First-principles data

N12 run on GaAl2N2P [P21] (remark: doubtful) finished: hole mass (harmonic mean over directions) = 0.567 m_e
DFT (PBEsol) run on Ra₂SeF₂ [I4/mmm, No. 139] (remark: doubtful) finished: hole mass (harmonic mean over directions) = 1.056 m_e
AM05 run on HfSr₂S₄ [I4/mmm, No. 139] finished: hole mass (harmonic mean over directions) = 0.765 m_e
DFT (PBEsol) run on CdCaSrAsP [Cmc2₁, No. 36] finished: hole mass (harmonic mean over directions) = 0.327 m_e, shear modulus (Hill average) = 33.44 GPa, Young's modulus (Hill average) = 81.92 GPa, highest zone-centre vibration of the computed cell = 273.6 cm⁻¹, Poisson's ratio (Hill average) = 0.225, longitudinal speed of sound in a polycrystal = 4.513 km/s